[r2SCAN+rVV10] ZrS3 [Cmcm], (130) surface, ending in S over S and ZrS: isotropic surface stress f (tensile positive) = 0.4 N/m
[r2SCAN] (011)-oriented orthorhombic thallous nitrate surface, outermost layer O, subsurface N and O: isotropic surface stress f (tensile positive) = 0.1 N/m
[r2SCAN] (100)-oriented CuMgZnF6 surface [P42nm, No. 102], outermost layer 3 F, subsurface CuMgZn: isotropic surface stress f (tensile positive) = 1.5 N/m
[r2SCAN+rVV10] (101)-oriented Sr3SnS4 surface [I4/mmm, No. 139], outermost layer half a layer of SnS, subsurface SrS: isotropic surface stress f (tensile positive) = 0.4 N/m
[r2SCAN] Ca2BiO4 [Fd-3m], (110) surface, ending in half a plane of CaO2 over CaBiO2: isotropic surface stress f (tensile positive) = 0.4 N/m
[r2SCAN+rVV10] In3SbS6 [P21/m], (101) surface, ending in half a plane of Sb over 3 S: isotropic surface stress f (tensile positive) = 0.2 N/m
[r2SCAN] (0001)-oriented Ag6SbF12 surface [R-3, No. 148], outermost layer 3 F, subsurface 3 F and 3 Ag: isotropic surface stress f (tensile positive) = 0.3 N/m
[r2SCAN] (40-1)-oriented CaCu2Sn2 surface [C2/m, No. 12], outermost layer Cu, subsurface CaSn2: isotropic surface stress f (tensile positive) = 0.6 N/m
[r2SCAN] (101)-oriented Ni4PdAlP surface [P4/mmm, No. 123], outermost layer half a layer of Pd, subsurface Ni: isotropic surface stress f (tensile positive) = 1.7 N/m
[r2SCAN] (10-10)-oriented 6H-zinc(II) selenide surface, outermost layer ZnSe, subsurface ZnSe: isotropic surface stress f (tensile positive) = -0.1 N/m
[r2SCAN] Ti3P-type Nb3Si [P42/n], (110) surface, ending in Nb over Nb, Nb and Si: isotropic surface stress f (tensile positive) = 0.5 N/m
[r2SCAN] (100)-oriented cubic Laves phase EuRh2 surface, outermost layer half a layer of Eu, subsurface 2 Rh: isotropic surface stress f (tensile positive) = 1.3 N/m
[r2SCAN] (110)-oriented L12 VPt3 surface, outermost layer half a layer of VPt, subsurface 2 Pt: isotropic surface stress f (tensile positive) = 3.2 N/m
[r2SCAN] (120)-oriented Ta9VO25 surface [I-4, No. 82], outermost layer O, subsurface O, O and O: isotropic surface stress f (tensile positive) = 1.0 N/m
[r2SCAN] (100)-oriented double perovskite Sr2MgReO6 surface, outermost layer O, subsurface O: isotropic surface stress f (tensile positive) = 0.3 N/m
[r2SCAN] (021)-oriented WRu6Al5 surface [Cmmm, No. 65], outermost layer half a layer of Al, subsurface Ru, Al, Ru, Al, Ru and W: isotropic surface stress f (tensile positive) = 2.6 N/m
[r2SCAN] (210)-oriented δ-dinickel silicide surface, outermost layer NiSi, subsurface Ni: isotropic surface stress f (tensile positive) = 3.5 N/m
[r2SCAN] Ag2BiS3 [P-1], (212) surface, ending in Ag2BiS3 over Ag2BiS3: isotropic surface stress f (tensile positive) = 0.4 N/m
[r2SCAN+U] (10-12)-oriented ZnMnSnF6 surface [P-31c, No. 163], outermost layer 2 F, subsurface F: isotropic surface stress f (tensile positive) = 0.2 N/m
[r2SCAN] cobalt diarsenide (CoAs2) [Pnnm, No. 58], (100) face, outermost layer As, subsurface Co: isotropic surface stress f (tensile positive) = 0.6 N/m
[r2SCAN] (001)-oriented Sc2Rh2Ga3 surface [C2/m, No. 12], outermost layer Ga, subsurface Sc: isotropic surface stress f (tensile positive) = 0.7 N/m
[r2SCAN] CuMo3S4 [P-1], (010) surface, ending in Cu over S: isotropic surface stress f (tensile positive) = -0.9 N/m
[r2SCAN] (103)-oriented Magnéli phase V7O13 surface, outermost layer 2 O, subsurface O, O and O: isotropic surface stress f (tensile positive) = 1.6 N/m
[r2SCAN] Hg2GeO4 [Fddd], (010) surface, ending in 2 O over Hg: isotropic surface stress f (tensile positive) = 1.0 N/m